DFT results

With r2SCAN, we obtain for LaRhIrSb2 [No. 129] a calculated density of 10.3 g/cm^3.
With r2SCAN, we obtain for L12 Fe3Pt a calculated density of 11.5 g/cm^3.
With r2SCAN, we obtain for Zr4NbZn5 [No. 123] (remark: elastically unstable) a calculated density of 7.29 g/cm^3.
Calculations on YAg2F6 [No. 71] with r2SCAN yield a calculated density of 5.60 g/cm^3.
With r2SCAN, we obtain for SrIn4Ga3 [No. 123] a calculated density of 6.28 g/cm^3.
Calculations on Mg2Ag5Zn2 [No. 187] with r2SCAN yield a calculated density of 7.83 g/cm^3.
Calculations on NiSn3(PO4)4 [No. 6] with r2SCAN+U yield a calculated density of 4.38 g/cm^3.
With r2SCAN, we obtain for GdCd4O(BO3)3 [No. 8] a calculated density of 6.13 g/cm^3.
With r2SCAN, we obtain for Ba2ZnSn3 [Pmm2] a calculated density of 5.74 g/cm^3.
With r2SCAN+rVV10, we obtain for IrAt3 [No. 12] a calculated density of 9.63 g/cm^3 and a formation energy with SOC of 0.122 eV/atom.
Calculations on Ag2Cr2PS6 [C2/m] with r2SCAN yield a calculated density of 4.21 g/cm^3.
Calculations on TiRhCuSn [F-43m] with r2SCAN (remark: elastically unstable) yield a calculated density of 9.01 g/cm^3.
Calculations on SrZnP [Pnma] with r2SCAN yield a calculated density of 4.17 g/cm^3.
With r2SCAN+rVV10, we obtain for Rb3Sr2NpS6 [No. 12] a calculated density of 4.07 g/cm^3.
With r2SCAN+rVV10, we obtain for Ba8P3N [No. 21] a calculated density of 3.85 g/cm^3.
With r2SCAN, we obtain for Ca2CuAu4Si3 [No. 115] a calculated density of 8.94 g/cm^3.
Calculations on Ag2ZnP2O7 [P42/mnm] with r2SCAN yield a calculated density of 4.81 g/cm^3.
Calculations on ScFe2Al4 [I4/mmm] with r2SCAN yield a calculated density of 4.22 g/cm^3.
Calculations on Ba2Ag4SnSb3 [No. 115] with r2SCAN+rVV10 yield a calculated density of 7.42 g/cm^3.
With r2SCAN, we obtain for RuAl8 [No. 139] (remark: elastically unstable) a calculated density of 3.84 g/cm^3.
Calculations on Tl2Ag2USe4 [No. 12] with r2SCAN+rVV10 yield a calculated density of 8.39 g/cm^3.
With r2SCAN+U, we obtain for Fe2VO3(PO4) [No. 8] a calculated density of 3.97 g/cm^3.
Calculations on BaDy2CoO5 [No. 62] with r2SCAN+U yield a calculated density of 8.06 g/cm^3.
With r2SCAN+U, we obtain for V3W(PO4)6 [No. 1] a calculated density of 3.39 g/cm^3.